Simulation summary

With rev-vdW-DF2, we obtain for the CHCCH(CH)O adsorbate on Rh(100) a Bader net charge Q$_{ads}$ of -0.90 e, a work function change upon adsorption at one adsorbate per 1.16 nm² of -0.44 eV and a highest unscaled harmonic adsorbate frequency ω$_{max}$ of 2967 1/cm.